DFT results

H2* dissociation to 2 H* on Mo(110) pre-covered with 10.7 F atoms/nm², simulation cell of 1.12 nm² in the surface plane
functional: r2SCAN+rVV10//rev-vdW-DF2
remark: the same calculation in rev-vdW-DF2 missed its lab check on clean surfaces' barriers; the layer has a lower arrangement that the search missed
reverse activation energy relative to the separately adsorbed products: 1.05 eV
ETS relative to the gas-phase reactant: -0.17 eV
coverage-induced shift of the transition-state energy from its clean-surface value, both relative to the gas phase: 0.28 eV

cobalt disilicide (Fm-3m), free-standing (111) slab, 0.61 nm thick,, 6 atomic layers, Si termination top and bottom, bulk-truncated d12(Si–Co) = 0.77 Å, ordered F adatoms (8.2 nm⁻²) on the top face only
functional: RPBE on rescaled r2SCAN geometries
remark: this method missed its lab check on elements' work functions; may not be converged in k-points
WF (avg. of top and bottom faces): 5.44 eV

adsorbed HF on fluorinated bixbyite-phase In2O3(111) with an F density of 10.1 nm⁻², undissociated, 0.56 molecules/nm²
functional: r2SCAN+rVV10
remark: one of several forms of this termination
surface preparation energy (distortion to the adsorption geometry): 0.58 eV
deformation energy of the adsorbate: 0.41 eV
E_int between the deformed adsorbate and surface: -2.18 eV
ΔEc,nl on adsorption (nonlocal dispersion term): -0.12 eV
ΔZPE of adsorption: 0.06 eV
top harmonic vibrational wavenumber of the adsorbate: 1836 cm^-1

a-GaZnO (Ga:Zn = 1:2), O atom (bonded to 1 Ga and 3 Zn; 3.58 Å from the defect) at interstitial H (charge +1; as a hydroxyl; nearest metals Ga at 2.4 Å, Zn at 2.4 Å, Zn at 2.4 Å, Zn at 2.7 Å and Zn at 2.9 Å)
functional: r²SCAN
remark: such values missed their lab check; a learned potential made the glass; includes a lasting rearrangement of the glass
¹⁷O quadrupolar coupling constant C_Q: -2.70 MHz
asymmetry parameter of the nuclear quadrupole interaction: 0.80